Calculated properties

## wurtzite GaN (space group P63mc), Ca on Ga's site next to interstitial Li, in its lowest form at each charge
DD-r2SCAN results
remark: not checked against measurements
lowest principal elastic dipole moment at charge 0 (positive sign: defect expands the lattice): 17.1 eV
P2 (q = 0), elastic dipole tensor eigenvalue with P1 ≤ P2 ≤ P3 (positive for expansion): 21.3 eV
highest principal component of the elastic dipole tensor, P_max (charge state 0, positive for expansion of the host): 22.5 eV